Calculated properties

interface between PdSb and GaN(0001) by r2SCAN with HSE06 band edges (remark: this method failed its lab check) → barrier height Φ_Bn 0.90 eV, barrier height Φ_Bp 2.25 eV
α-FeSi2 on Si(001), with segregated Zn by r2SCAN with HSE06 band edges (remark: this method failed its lab check) → barrier height Φ_Bn 0.67 eV, barrier height Φ_Bp 0.45 eV
MgSiN2(100)/RuAl(110) interface by r2SCAN+rVV10 with HSE06 band edges → barrier height Φ_Bn 3.12 eV
I4/mcm V5Si3(110) on R-3m SmSI(0001) by r2SCAN+rVV10 with HSE06 band edges (remark: this method failed a lab check: a barrier's change between two metals on one substrate; 4f levels left out) → barrier height Φ_Bn 0.43 eV, barrier height Φ_Bp 2.75 eV
interface between TiNi3 and Ga2AsSb(110) by r2SCAN with HSE06 band edges (remark: this method failed its lab check) → barrier height Φ_Bn 0.07 eV, barrier height Φ_Bp 0.35 eV
ThO2(110)/Ir(001) interface by r2SCAN+rVV10 with HSE06 band edges → barrier height Φ_Bn 3.41 eV
interface between ZrGe2 and 3C-SiC(110) by r2SCAN with HSE06 band edges (remark: this method failed its lab check) → barrier height Φ_Bn 0.69 eV, barrier height Φ_Bp 1.53 eV
amorphous Si0.8P0.2O2.1/GaN interface by r2SCAN with hybrid band edges (remark: a learned potential made the glass; this method failed a lab check: barrier for electrons) → conduction band offset (CBO, barrier for electrons) 3.852 eV
Pm-3m LaPd3(100)/I41/a HfGeO4(001) by r2SCAN+rVV10 with HSE06 band edges (remark: this method failed a lab check: a barrier's change between two metals on one substrate) → barrier height Φ_Bn 1.05 eV, barrier height Φ_Bp 5.19 eV
P63/mmc La(0001)/Pmn21 Cu3PSe4(010) by r2SCAN+rVV10 with HSE06 band edges (remark: this method failed a lab check: a barrier's change between two metals on one substrate) → barrier height Φ_Bn 0.38 eV, barrier height Φ_Bp 0.70 eV
RhSn on GaAs(110) by r2SCAN with HSE06 band edges (remark: this method failed its lab check) → barrier height Φ_Bn 0.70 eV, barrier height Φ_Bp 0.52 eV
interface between IrSn and AlN(000-1) by r2SCAN with HSE06 band edges (remark: this method failed its lab check) → barrier height Φ_Bn 2.82 eV, barrier height Φ_Bp 2.79 eV
Pm-3m TiRu(110)/F-43m BP(110) by r2SCAN+rVV10 with HSE06 band edges (remark: this method failed a lab check: a barrier's change between two metals on one substrate) → barrier height Φ_Bn 0.97 eV, barrier height Φ_Bp 0.98 eV
interface between Nb3Ga2 and 3C-SiC(110) by r2SCAN with HSE06 band edges (remark: this method failed its lab check) → barrier height Φ_Bn 0.53 eV, barrier height Φ_Bp 1.69 eV
In on InP(001) by r2SCAN with HSE06 band edges (remark: this method failed a lab check: a barrier's change between two contacts on one III–V crystal; this method failed a lab check: a barrier's change between two nitrides or other such compounds on Si or Ge) → barrier height Φ_Bn 0.41 eV, barrier height Φ_Bp 0.92 eV; vs experiment: In on InP: Schottky barrier for electrons = 0.35 eV (single crystal, (110) face, n-type, clean UHV-cleaved surface, I-V)
Pm-3m ZrRh3(110)/Cc Cu2SnS3(010) by r2SCAN+rVV10 with HSE06 band edges (remark: this method failed a lab check: a barrier's change between two metals on one substrate) → barrier height Φ_Bn -0.06 eV, barrier height Φ_Bp 0.66 eV
W(111)/monolayer WSSe (S side down) junction by r2SCAN+rVV10 with HSE06 band edges (remark: the sheet didn't stay whole; this method failed a lab check: a barrier's change between two contacts, against spectra) → barrier height Φ_Bn 0.798 eV, barrier height Φ_Bp 1.132 eV
I4/mmm In(101)/I-42d AgAlS2(101) by r2SCAN+rVV10 with HSE06 band edges (remark: this method failed a lab check: a barrier's change between two metals on one substrate) → barrier height Φ_Bn 1.56 eV, barrier height Φ_Bp 1.64 eV
I41md NbP(101)/Cmcm Ta3N5(001) by r2SCAN+rVV10 with HSE06 band edges (remark: this method failed a lab check: a barrier's change between two metals on one substrate) → barrier height Φ_Bn 0.07 eV, barrier height Φ_Bp 2.16 eV
Pm-3m LaPb3(100) on I4/mmm Ba2HfS4(001) by r2SCAN+rVV10 with HSE06 band edges (remark: this method failed a lab check: a barrier's change between two metals on one substrate) → barrier height Φ_Bn -0.68 eV, barrier height Φ_Bp 2.30 eV
Im-3m Nb(110)/Cc Cu2SiSe3(010) by r2SCAN+rVV10 with HSE06 band edges (remark: this method failed a lab check: a barrier's change between two metals on one substrate) → barrier height Φ_Bn 0.58 eV, barrier height Φ_Bp 0.83 eV
Fm-3m ThN(100)/Pm-3m Mg3NF3(100) by r2SCAN+rVV10 with HSE06 band edges (remark: this method failed a lab check: a barrier's change between two metals on one substrate) → barrier height Φ_Bn 1.84 eV, barrier height Φ_Bp 3.65 eV
Pm-3m YPt3(100)/P63/mmc InSe(0001) by r2SCAN+rVV10 with HSE06 band edges (remark: this method failed a lab check: a barrier's change between two metals on one substrate) → barrier height Φ_Bn 0.43 eV, barrier height Φ_Bp 0.70 eV
P-62m Pt2Ge(10-11) on Pnma Sb2Se3(100) by r2SCAN+rVV10 with HSE06 band edges (remark: this method failed a lab check: a barrier's change between two metals on one substrate) → barrier height Φ_Bn 0.63 eV, barrier height Φ_Bp 0.71 eV